{"compound": "NaAlP2Se3S3", "space_group": "P1", "method": "rVV10", "me* [m_0]": 0.34}
{"compound": "Fe2PdPt", "space_group": "I-4m2", "method": "PBEsol+DMFT", "largest local d moment surviving at long times in the paramagnet [Bohr magnetons]": 2.715, "largest instantaneous d-shell magnetic moment [Bohr magnetons]": 2.888}
{"compound": "Rb2Li2PtO4", "space_group": "C2/m", "system": "on the lattice of K2Li2PtO4", "method": "r2SCAN", "lowest zone-center optical phonon frequency (negative if imaginary) [1/cm]": 83.49, "average ε∞": 4.347, "directionally averaged long-wavelength refractive index": 2.085}
{"compound": "ordered Si0.75Ge0.25", "space_group": "C2/m", "method": "MS1", "theoretical minimum direct band gap [eV]": 1.158}
{"compound": "AsP", "space_group": "P-3m1", "system": "at 6 GPa", "method": "vdW-DF-C09", "remark": "without LO-TO splitting", "top zone-centre optical mode [1/cm]": 420}
{"compound": "tetragonal SiS2", "space_group": "I-42d", "system": "+3.38% shear strain between [110] and [001]", "method": "r2SCAN", "total (electronic + ionic) dielectric constant": 7.1}
{"compound": "scheelite CaWO4", "method": "DD-RSH-CAM", "theoretical minimum direct band gap [eV]": 7.500}
{"compound": "CaZnSiTe4", "space_group": "I-4", "method": "r2SCAN", "remark": "doubtful: the cell and its end members may not have kept one structure", "alloy formation enthalpy from the I-42m parent compounds Ca2SiTe4 and Zn2SiTe4 [meV atom⁻¹]": -10.40}
{"compound": "CdP4", "space_group": "P21/c", "method": "r2SCAN", "lowest zone-center optical phonon frequency (negative if imaginary) [1/cm]": 33.17, "direction-averaged lattice contribution to the thermal conductivity at 300 K [W/(m K)]": 1.200, "average lattice thermal conductivity of the isotopically pure crystal at 300 K [W/(m K)]": 1.204}
{"compound": "K2AuCuSe2", "space_group": "C2/m", "method": "PBEsol", "vt (polycrystal) [km s⁻¹]": 1.230, "θD^el [K]": 131.1}
{"compound": "MgCdO2", "space_group": "I-42d", "method": "r2SCAN", "ΔHf [eV per atom]": -2.00}
{"compound": "ordered Al0.5Ga0.5Te", "space_group": "Cm", "method": "rVV10", "ΔHf [eV per atom]": -0.37}
{"compound": "ZrHf2O6", "space_group": "Cm", "method": "MACE-MPA-0 (machine-learned potential)", "remark": "without LO-TO splitting", "top zone-centre optical mode [1/cm]": 718}
{"compound": "CdPbF6", "space_group": "R-3", "method": "r2SCAN", "cell length a [angstrom]": 5.311, "c lattice constant [angstrom]": 15.33, "crystal density [g/cm³]": 5.767, "mean distance to the closest neighbouring atom [angstrom]": 2.095}
{"compound": "In2AlN3", "space_group": "P-3m1", "method": "HSEsol", "theoretical band gap Eg [eV]": 2.19}
{"compound": "BGaAl3As5", "space_group": "Imm2", "method": "r2SCAN", "lowest zone-center optical phonon frequency (negative if imaginary) [1/cm]": 68.24}
{"compound": "SrPtZn2Ga", "space_group": "Imm2", "method": "HSE12+SOC", "density of states N(E) averaged over approximately EF ± 0.2 eV [states/eV per atom]": 0.354}
{"compound": "ordered LaCoSn0.5Si0.5", "space_group": "P4mm", "method": "LDA", "magnetic moment per atom [μB per atom]": 0.21}
{"compound": "NaGaSn", "space_group": "P63/mmc", "method": "PBEsol", "incompressibility [GPa]": 26}
{"compound": "Ta5VCN2", "space_group": "P3m1", "method": "r2SCAN", "remark": "doubtful", "density of states N(E) averaged over approximately EF ± 0.2 eV [states/eV per atom]": 0.414}
{"compound": "ZrLiSi", "space_group": "P-6m2", "method": "PET-OMAD-S (machine-learned potential)", "ΔHf [eV per atom]": -0.49}
{"compound": "Ca2Au", "space_group": "Cmce", "system": "+1% uniaxial strain along [100]", "method": "rev-vdW-DF2", "volume per atom [A^3/atom]": 33.0}
{"compound": "Sn2S", "space_group": "P63/mmc", "method": "LDA", "theoretical band gap Eg [eV]": 0.00}
{"compound": "Ti3Co2Cu", "space_group": "P4/mmm", "method": "EAM (force field)", "Hill-averaged shear modulus GH [GPa]": 31.63, "VRH Young's modulus [GPa]": 87.42, "c11 [GPa]": 130.8, "c12 [GPa]": 118.6, "c13 [GPa]": 120.9, "c33 [GPa]": 126.4}
{"compound": "SrPt3Cu2", "space_group": "P6/mmm", "method": "PET-OMat-S (machine-learned potential)", "Hill-averaged shear modulus GH [GPa]": 58.28, "VRH Young's modulus [GPa]": 151.7, "c11 [GPa]": 204.7, "c12 [GPa]": 91.21, "c13 [GPa]": 81.49, "c33 [GPa]": 228.2}
{"compound": "CsTiO6I", "space_group": "P312", "system": "-3% biaxial strain in the (0001) plane", "method": "r²SCAN+D3(BJ)", "strain energy per atom [meV atom⁻¹]": 21.64, "average in-plane normal stress (+ tensile, − compressive) [GPa]": -6.857}
{"compound": "BaLaGa2O6", "space_group": "Fm-3m", "method": "PBEsol", "Hill-averaged Poisson ratio": 0.345, "polycrystalline P-wave velocity [km s⁻¹]": 5.837, "vt (polycrystal) [km s⁻¹]": 2.840, "θD^el [K]": 414.4}
{"compound": "BeMg3SeTe2S", "space_group": "Cm", "method": "PBEsol0", "theoretical band gap Eg [eV]": 2.94}
{"compound": "In2GaSb3", "space_group": "Imm2", "method": "PET-OMAD-S (machine-learned potential)", "volume per atom [A^3/atom]": 32.5}
{"compound": "K2HgSnSe4", "space_group": "I-42m", "system": "-1.5% biaxial strain in the (001) plane", "method": "r²SCANh", "theoretical minimum direct band gap [eV]": 2.512, "strain energy per atom [meV atom⁻¹]": 2.255, "average in-plane normal stress (+ tensile, − compressive) [GPa]": -0.804}
{"compound": "PtAg", "space_group": "P-6m2", "method": "r2SCAN", "volume per atom [A^3/atom]": 16.1}
{"compound": "NbNiCu2", "space_group": "P4mm", "method": "MACE-MPA-0 (machine-learned potential)", "remark": "doubtful: it relaxed to a cell whose proportions differ from the given one's by over 8%", "c44 [GPa]": 92.96, "Hill-averaged Poisson ratio": 0.351, "polycrystalline P-wave velocity [km s⁻¹]": 4.995, "vt (polycrystal) [km s⁻¹]": 2.391, "θD^el [K]": 337.3}